Computed values

formula; space group; functional; result
Cs2SrTa2O7; P-1; DFT-r2SCAN; "D_calc 5.22 g/cm^3; cohesive energy (E_coh) 6.08 eV atom⁻¹"
KNa2MgP; P4/nmm, #129; DFT-r2SCAN; "D_calc 1.54 g/cm^3; energy relative to the most stable decomposition products 39 meV per atom; cohesive energy (E_coh) 2.07 eV atom⁻¹; D(EF) 0.18 per eV per atom"